transition-state theory on optB88-vdW//r2SCAN+rVV10 (no better than guessing on published processes) gives the initial uptake of Mo(CO)6 with no inhibitor on bare Mo(110) versus hydroxylated monoclinic HfO2(-111), with 2.3 terminal OH and 2.3 bridging OH per nm² (precursor at 10 Pa) (remark: r2SCAN+rVV10 missed its lab check on sticking probabilities; first steps on ideal surfaces, not a film's selectivity; the limits are for a further step that takes 1 s or no time; this approach missed its lab check on selectivity; uptake on Mo(110) may be too high) a lower limit of log10 of the uptake rate on Mo(110) over that on crystalline HfO2 (150 °C) of 3.4, a lower limit of log10 of the uptake rate on Mo(110) over that on crystalline HfO2 (250 °C) of 3.9, a lower limit of log10 of the uptake rate on Mo(110) over that on crystalline HfO2 (350 °C) of 4.2, a upper limit of log10 of the uptake rate on Mo(110) over that on crystalline HfO2 (150 °C) of 9.4, a upper limit of log10 of the uptake rate on Mo(110) over that on crystalline HfO2 (250 °C) of 8.9 and a upper limit of log10 of the uptake rate on Mo(110) over that on crystalline HfO2 (350 °C) of 8.1.